Computed values

crystal	symmetry	case	method	result
orthorhombic NbCrCo	Imma, #74	at 12 GPa	r²SCAN	longest center-to-vertex distance in the Cr coordination polyhedron 2.368 Å; volume change -4.338 %
orthorhombic Nb5Cr	Cmmm, #65	at 15 GPa	r²SCAN	longest center-to-vertex distance in the Cr coordination polyhedron 2.781 Å; volume change -7.005 %
Cr2Ta2C3	C2/m	+2% biaxial strain in the (010) plane	r²SCAN	longest center-to-vertex distance in the Cr coordination polyhedron 2.005 Å; εzz (z normal to the (010) plane) -0.981 %
orthorhombic TiCrRu5Ir	Amm2, #38	-	r²SCAN	longest center-to-vertex distance in the Cr coordination polyhedron 2.771 Å